Computed values

| crystal | symmetry | theory | result |
|---|---|---|---|
| LiCa7Lu2BiS4F16 | No. 107 | HSE06 with spin-orbit coupling | Rashba character of the spin texture around the conduction band minimum in HSE06 73 %; proportion of conduction band edge spin polarization along one axis, HSE06 hybrid functional 95 %; HSE06-calculated overall uniaxial share of spin polarisation at the conduction band edge 50 %; valley splitting energy at the top of the valence band with the HSE06 hybrid functional 0.000 meV; offset of the smallest direct gap above the band gap from the HSE06 hybrid functional with spin-orbit interaction 0.14 eV |
| Co4Ge3Sb6Te3 | No. 148 | DFT (r2SCAN) | G 64 GPa; Young's modulus 156 GPa |
| Bi2GaO5 | No. 15 | r2SCAN+rVV10 | magnetic moment 0.0 μB/atom |
| B4AsP3 | No. 215 | hybrid DFT (HSE06) | magnetic moment 0.0 μB/atom |